DFT results

| Compound | Space group | Case | Functional | Remark | Hf-177 isotropic HFCC [MHz] | ¹⁷⁷Hf anisotropic hyperfine parameter b (A∥ = a + 2b) [MHz] |
|---|---|---|---|---|---|---|
| ferroelectric orthorhombic HfO2 | - | oxygen-site fluorine complexed with hydrogen at an interstitial site, charge -1, spin 1/2, on the O site with 3 Hf at a mean 2.10 Å, about C1 symmetry, nucleus: Hf with 1 H at 1.98 Å, 6 O at 2.07 to 2.58 Å and 1 F at 2.54 Å, with the most spin | PBEsol on HSE06 geometries | hardly checked against measurements for such a metal; this charge is never the stable one; the electron may be partly the host's own; the orbital term is left out, and may be large; the isotropic part lacks core polarization | 53.5 | 6.41 |
| HfZrO4 | Pc, monoclinic | zirconium-site aluminum complexed with oxygen-site nitrogen, polar orthorhombic phase, Hf and Zr in alternate (001) planes, charge +3, spin 1/2, on the O site with 1 Hf and 2 Zr at a mean 2.11 Å, about C1 symmetry, nucleus: Hf with 7 O at 2.10 to 2.25 Å, 3.17 Å from the atom with the most spin | DD-PBE0 on HSE06 geometries | the isotropic part lacks core polarization | 13.1 | 1.32 |
| HfSiO4 | I41/amd, tetragonal | hafnium-site manganese, charge +2, spin 5/2, about Cs symmetry, nucleus: Hf with 8 O at 2.07 to 2.34 Å, 3.37 Å from the atom with the most spin | DD-PBE0 on HSE06 geometries | hardly checked against measurements for such a metal; the isotropic part lacks core polarization | 2.00 | 0.22 |